a mean-field microkinetic model on rev-vdW-DF2 (worse than guessing on published processes) predicts that thermal ALD of MoSi2 on the Si-terminated MoSi2(10-11) surface of the hexagonal phase, with MoF5, Si2Cl6 and H2 as first, second and third reactants (doses: 10 Pa for 2 s then 100 Pa for 10 s then 100 Pa for 10 s, with 5 s purges) (remark: this model missed its lab check; saturation is unsure, as dense layers rebuild the surface; no growth of MoSi2; that may be false, as this functional puts deposition too far uphill; the outcome rests on a by-product's vapour pressure, which is very unsure) has a net per-cycle Mo growth at 100 °C of 0.00 atoms/nm² and a net per-cycle Si growth at 100 °C of 0.00 atoms/nm².